Crystal, Symmetry, System, Method, Remark, Isotropic ²⁷Al hyperfine coupling a [MHz], Axial ²⁷Al hyperfine coupling b (A∥ = a + 2b) [MHz]
AlN, -, "Ru_Al, charge 0, spin 1/2, about C1 symmetry, nucleus: Al with 4 N at 1.86 to 1.89 Å, 3.21 Å from the atom with the most spin", DD-PBE0 on HSE06 geometries, the isotropic part lacks core polarization, 23.7, 1.62
alpha-Al2O3, R-3c, "Ga on Al's site next to Y on Al's site, charge +1, spin 1/2, about C1 symmetry, nucleus: Al with 6 O at 1.80 to 2.02 Å, 2.0 Å from the atom with the most spin", r2SCAN on HSE06 geometries, the isotropic part lacks core polarization, -10.5, 0.55